First-principles data

AgCrPd<sub>2</sub> [No. 123], external pressure of 16 GPa; PBEsol+SOC; mean density of states in a window of roughly ±0.2 eV centred on E<sub>F</sub> 0.734 states/eV per atom; maximum spin magnetic moment on a single atom 3.045 μB; magnitude of the largest atomic orbital magnetic moment 0.014 μB
B<sub>4</sub>V [No. 71]; hybrid DFT (HSE06); Debye temperature derived from elastic moduli 1315 K
C<sub>4</sub>Cl<sub>3</sub>CoO<sub>4</sub>Si [No. 146]; DD-PBE0; computed smallest valence-to-conduction band gap at the same k-point 7.452 eV
C<sub>6</sub>H<sub>5</sub>I<sub>2</sub>N [No. 19], +2% (010) biaxial strain; r²SCAN+D3(BJ); longest center-to-vertex distance in the H coordination polyhedron 1.084 Å
Mg<sub>4</sub>RuZn<sub>3</sub> [No. 123]; DFT-PBEsol; volume per atom 16.6 Å³/atom
Ag2NiAu [P4/mmm], at 3 GPa; HISS+SOC (remark: doubtful: the average over energy may be far from the value at the Fermi level itself, and can even change the other way); mean density of states in a window of roughly ±0.2 eV centred on E<sub>F</sub> 0.293 states/eV per atom
O<sub>7</sub>P<sub>4</sub>Se [No. 2]; r²SCAN+D3(BJ); computed E<sub>gap</sub> 3.72 eV
PtSeTe [No. 186]; rev-vdW-DF2; volume per atom 23.1 Å³/atom
As<sub>3</sub>GaIn<sub>3</sub>P [No. 156], -0.75% (0001) biaxial strain; PBE0; computed smallest valence-to-conduction band gap at the same k-point 1.238 eV
InGa2N2Sb [P3m1]; DFT (LDA); computed E<sub>gap</sub> 0.00 eV
infinite-layer SrCuO2 [P4/mmm], -0.75% uniaxial strain along [001]; DFT-PBEsol; mean density of states in a window of roughly ±0.2 eV centred on E<sub>F</sub> 0.181 states/eV per atom; average Fermi velocity 6.675 10⁵ m/s; strain energy E<sub>s</sub> 0.467 meV/atom; uniaxial normal stress (compression negative) -1.236 GPa
C<sub>10</sub>H<sub>6</sub>Cl<sub>2</sub>N<sub>2</sub>O<sub>4</sub> [No. 2], +2% (001) biaxial strain; HSE06+D3(BJ) (remark: doubtful: the cell isn't fully relaxed); computed E<sub>gap</sub> 2.46 eV
Al<sub>4</sub>AsGaN<sub>4</sub> [No. 119], under uniaxial strain of +3% in the [001] direction, other dimensions fixed; DFT-PBEsol; mean density of states in a window of roughly ±0.2 eV centred on E<sub>F</sub> 0.144 states/eV per atom; strain energy E<sub>s</sub> 7.027 meV/atom; uniaxial normal stress (compression negative) 5.898 GPa
Au<sub>2</sub>Lu [No. 191], +2.4% [0001] uniaxial strain; DFT (r2SCAN); lattice parameter a 4.642 Å; lattice parameter c 3.354 Å; ρ 15.09 g/cc; average nearest-neighbor distance ⟨d<sub>NN</sub>⟩ 2.841 Å; distance from gold to the closest atom in its first coordination shell 2.680 Å; longest center-to-vertex distance in the Au coordination polyhedron 2.680 Å
AuBaMg [No. 189]; r²SCAN+D4 (remark: doubtful: the cells may differ in a second way, such as a distortion that only some of them made, so their differences needn't come from the stated change); mean density of states in a window of roughly ±0.2 eV centred on E<sub>F</sub> 0.731 states/eV per atom
R-Nb2O5 [C2/m], +2.4% uniaxial strain along [001]; DFT (r2SCAN); computed E<sub>gap</sub> 2.88 eV [expt.: Nb2O5 (phase not stated): band gap 3.4 eV (n-type)]